DFT results

| Crystal | Space group | Case | Method | Remark | Result |
|---|---|---|---|---|---|
| tetragonal silicon ditelluride | #122 | -1.6% uniaxial strain parallel to [001] | PBEsol | - | lowest ω_opt(Γ) (< 0 if imaginary) 41.30 cm⁻¹; direction-averaged lattice contribution to the thermal conductivity at room temperature 1.577 W/(m K); phonon thermal conductivity perpendicular to the c-axis at room temperature 1.428 W/(m K); κL along the c axis at room temperature 1.874 W/(m K); Tr(κL)/3 at room temperature with zero isotopic mass variance 1.613 W/(m K) |
| Ga4Se3S | P63mc | +1.2% biaxial strain in the (0001) plane | revTPSS | - | calculated smallest direct gap 1.019 eV |
| orthorhombic ordered Zr0.5Ti0.5SiO4 | #21 | - | GAM | - | calculated smallest direct gap 2.175 eV |
| triclinic Sn2Ta3SbO12 | #1 | - | PBEsol | - | formation energy from the elements -2.3 eV atom⁻¹ |
| rhombohedral Y2N | #166 | - | r2SCAN | without LO-TO splitting | top zone-centre optical mode 375 cm⁻¹ |
| monoclinic C3IN | #11 | pressurized to 3 GPa | r2SCAN0 | - | calculated E_gap 4.5 eV |
| trigonal ordered Mg2Sn0.5Ge0.5O4 | #156 | - | SCAN+rVV10 | - | atomic volume 11 Å³ per atom |
| hexagonal LaPdSi | #187 | - | PBEsol | - | D(E) averaged from about 0.2 eV below to about 0.2 eV above EF 0.791 states/eV per atom; average Fermi velocity 3.625 10⁵ m/s; Hill shear modulus 23.73 GPa; E_VRH 65.88 GPa; second-order elastic constant C11 153.8 GPa; second-order elastic constant C12 101.1 GPa |
| tetragonal K2CaTa2O7 | #139 | - | PBEsol | without LO-TO splitting | top zone-centre optical mode 800 cm⁻¹ |
| orthorhombic MgSi | #62 | - | optB86b-vdW | - | D(E) averaged from about 0.4 eV below to about 0.4 eV above EF 0.288 states/eV per atom |
| monoclinic BaSr2Tl3S3Cl3 | #8 | - | HSE06 | - | calculated E_gap 3.5 eV |
| orthorhombic WTa2Ru5 | #42 | - | PET-OMAD-S (machine-learned potential) | - | bulk modulus 276 GPa |